Brittle cleavage on a (100) plane containing an interstitial helium layer in cubic copper (space group Fm-3m) (He coverage 3.92 atoms nm⁻² or 1 per 4 primitive 1×1 cells, no net cell charge, cleavage through a 1.79 Å interlayer gap) was studied in r²SCAN+rVV10 on r²SCAN geometries (remark: not checked against measurements), where its change in the relaxed work of separation per He atom (its segregation energy from the crystal to the new surface, negative if it embrittles) equals -4.29 eV, its relative change in the relaxed work of separation (from the pure crystal's) equals -66.1 % and its relaxed work of separation (both faces together) equals 1.38 J/m².